DFT results

Within r2SCAN, Rb2TaSBr5 (space group I4mm) is found to have an E_form of -1.6 eV/atom.
Within BEEF-vdW, B3N2As (space group P3m1) is found to have an E_form of -0.1 eV/atom.
NaCu2PSe3S (space group Cm) was studied in PET-OMAD-S (machine-learned potential), where its E_form equals -0.4 eV/atom.
Mg2Zn3S4Se (space group R3m) was studied in PET-OMAD-S (machine-learned potential), where its E_form equals -1.0 eV/atom.
Within r2SCAN, V6GeSn5 (space group P3m1) (remark: doubtful) is found to have an E_form of 0.6 eV/atom.
YScHf2Ag2 (space group P-1) was studied in AM05 (remark: doubtful: it includes the strain energy of another functional's geometry), where its E_form equals -0.1 eV/atom.
Experimentally, HgS (F-43m) has a formation enthalpy of -53.6 kJ/mol, or -0.278 eV/atom (metacinnabar, 298.15 K). metacinnabar (mercury sulfide) was studied in RPA@r²SCAN (remark: doubtful: it includes the strain energy of another functional's geometry), where its E_form equals -0.2 eV/atom.
PdAu (space group R-3m) was studied in HSE06 (remark: doubtful: it includes the strain energy of another functional's geometry), where its E_form equals -0.1 eV/atom.
Within PBEsol, FeCo3Pt2 (space group P2/m) is found to have an E_form of 0.0 eV/atom.
Within MACE-MPA-0 (machine-learned potential), BaCa2Zn2 (space group Cmmm) (remark: doubtful: it relaxed to a cell whose proportions differ from the given one's by over 8%) is found to have an E_form of -0.2 eV/atom.
Within MACE-MPA-0 (machine-learned potential), RbBiIn2I6 (space group R3) is found to have an E_form of -0.8 eV/atom.
Within r²SCAN+rVV10, PbZn3S3Te (space group P3m1) is found to have an E_form of -0.7 eV/atom.